Calculated properties

| Formula | Space group | Method | Cell volume per atom [Å³ per atom] |
|---|---|---|---|
| AlGa2InSb2As2 | Cm | DFT-LDA | 26.3 |
| AlCuNb | P4/nmm | MACE-MPA-0 (machine-learned potential) | 15.5 |